Computed values

Task: estimate the r2SCAN+rVV10 result for AuBeF<sub>5</sub> [No. 15] (remark: the magnetic order is undecided).
Answer: magnetic moment per atom 0.0 μB/atom

Q: What does r2SCAN+rVV10 give for SnZrF<sub>6</sub> [No. 13]?
A: The magnetic moment per atom is 0.0 μB/atom.

Q: What does r2SCAN+rVV10 give for Sr<sub>4</sub>N<sub>2</sub>Te [No. 166]?
A: The magnetic moment per atom is 0.0 μB/atom.

Q: What does HSE06+D3 give for As<sub>2</sub>O<sub>3</sub> [No. 150]?
A: The magnetic moment per atom is 0.0 μB/atom.

Task: estimate the r2SCAN+rVV10 result for ZnSeO3·H2O [Cc].
Answer: magnetic moment per atom 0.0 μB/atom

Q: What does r2SCAN+rVV10 give for PdPtAg2 [R-3m]?
A: The magnetic moment per atom is 0.0 μB/atom.

Task: estimate the r²SCAN result for Li<sub>7</sub>Si<sub>2</sub>B<sub>3</sub>O<sub>12</sub> [No. 81].
Answer: magnetic moment per atom 0.0 μB/atom

Task: estimate the r2SCAN+rVV10 result for CaSnO<sub>4</sub>H<sub>2</sub> [No. 43].
Answer: magnetic moment per atom 0.0 μB/atom

Q: What does r²SCAN give for CdCs<sub>2</sub>Te<sub>2</sub> [No. 72]?
A: The magnetic moment per atom is 0.0 μB/atom.

Task: estimate the GGA-PBE result for PtOsLi<sub>2</sub>B<sub>2</sub> [No. 43].
Answer: magnetic moment per atom 0.0 μB/atom

Task: estimate the r2SCAN+D4 result for C<sub>2</sub>NSCl<sub>2</sub>F [No. 19].
Answer: magnetic moment per atom 0.0 μB/atom

Q: What does r²SCAN give for Ba2InO3Br [P63/mmc]?
A: The magnetic moment per atom is 0.0 μB/atom.